DFT results

Calculations on monoclinic Na3PaPu2Te6 (sodium protactinium plutonium telluride) [C2/m] with r2SCAN+rVV10 yield a calculated band gap of 0.0 eV. Calculations on orthorhombic Ba-Ag-Sn compound Ba3Ag4Sn4 [Immm] with DFT-r2SCAN yield a formation energy of -0.5 eV/atom. Calculations on rhombohedral FePdF6 (iron palladium fluoride) [R-3] with r2SCAN+U yield an electron density of states mass of 3.2 m_e, an effective density of conduction states at 300 K of 1.4e+20 per cm³, a distance to the next conduction band of its spin of 1.68 eV, a distance to the conduction bottom of the other spin of 0.86 eV, a hole mass of 1.9 m_e and a hole density of states mass of 1.6 m_e. With r2SCAN+U, we obtain for monoclinic BaSrCoO4 (barium strontium cobalt oxide) [P21/m] a density of 4.93 g/cm³. Calculations on rhombohedral Sc-Au-Zn-Al compound ScAu4ZnAl2 [R-3m] with DFT-r2SCAN yield an electrons per atom (filled shells, Al 3p) of 2.7 and a band centre from the Fermi level (filled shells, Al 3p) of -4.03 eV. With DFT-r2SCAN, we obtain for orthorhombic Ba-In-Sn compound BaIn4Sn2 [Cmmm] a states at the Fermi level per eV per atom of its element (Ba 5d) of 0.46, a states at the Fermi level per eV per atom of its element (In 5s) of 0.15, a states at the Fermi level per eV per atom of its element (In 5p) of 0.29, a states at the Fermi level per eV per atom of its element (Sn 5s) of 0.066 and a states at the Fermi level per eV per atom of its element (Sn 5p) of 0.35. With r2SCAN+rVV10 shifted to the HSE06 gap, we obtain for rhombohedral BaCaPCl [R3m] a refractive index at 589 nm (across c) of 2.73 and a refractive index at 589 nm (along c) of 2.55. With DFT-r2SCAN, we obtain for Ba2Mg3Cu2 [C2/m] a quadrupole coupling size (Cu) of 20.3 MHz and a highest NQR line (Cu) of 10.5 MHz. Calculations on orthorhombic Zr-Rh-Au compound Zr6Rh5Au [Immm] with DFT-r2SCAN yield a volume of 18 Å³/atom. With DFT-r2SCAN, we obtain for NbCoRhPt [Pmmm] a calculated band gap of 0.0 eV. Calculations on orthorhombic Ba3P4 (barium phosphide) [Fdd2] with r2SCAN+rVV10 yield an electron density of states mass of 0.87 m_e, an effective density of conduction states at 300 K of 2e+19 per cm³, a distance to the next conduction band of 0.00 eV, a hole mass of 0.96 m_e, a hole density of states mass of 0.91 m_e and an effective density of valence states at 300 K of 2.2e+19 per cm³. Calculations on monoclinic Cu2Au2Ge (copper gold germanide) [C2/m] with DFT-r2SCAN yield an interband ε2 (3 eV) of 12 and an interband ε2 (5 eV) of 6.4.